ωB97M-V/C-PCM//B3LYP-D4 gives the aqueous cleavage of the Si-O bond of Si(CH3)2F-OSiH3 (a cluster model of a low-k organosilicate) by OH⁻ (3 further explicit waters, etchant at 1 mol/L, associative path) (remark: this method missed its lab check; the change with temperature is unreliable) a decadic logarithm of the Eyring–Polanyi rate per bond in s⁻¹ at 80 °C with etchant at 1 mol dm⁻³ of 4.2.
r2SCAN-D4/SMD//B3LYP-D4 predicts that the aqueous cleavage of the Si-Si bond of Si(OH)3-SiH3 (a cluster model of silicon) by HF (1 further explicit water, etchant at 1 mol/L, associative path) (remark: this method missed its lab check; the change with temperature is unreliable) has a decadic logarithm of the Eyring–Polanyi rate per bond in s⁻¹ at 80 °C with etchant at 1 mol dm⁻³ of -1.9.
r2SCAN-D4/SMD//B3LYP-D4 predicts that the aqueous cleavage of the Ge-O bond of GeH(GeH3)2-OH (a cluster model of germanium) by F⁻ (3 further explicit waters, etchant at 1 mol/L, associative path) (remark: this method missed its lab check; the change with temperature is unreliable; rough, as its top isn't a saddle) has a decadic logarithm of the Eyring–Polanyi rate per bond in s⁻¹ at 80 °C with etchant at 1 mol dm⁻³ of -0.9.
PBE0-D3(BJ)/SMD//B3LYP-D4 predicts that H3PO4-promoted Si–N hydrolysis of the silicon nitride model cluster Si(NH2)F2-NHSiH3 in water (3 additional explicit H₂O, etchant at 1 mol L⁻¹, associative reaction path) (remark: this method missed its lab check; the change with temperature is unreliable; probably overstates the barrier, as another protonated group would leave first; ωB97M-V's Si-N barriers are far below those from measured etch rates) has a decadic logarithm of the Eyring–Polanyi rate per bond in s⁻¹ at 80 °C with etchant at 1 mol dm⁻³ of 4.0 and a decadic logarithm of the Eyring–Polanyi rate per bond in s⁻¹ at 160 °C with etchant at 1 mol dm⁻³ of 4.7.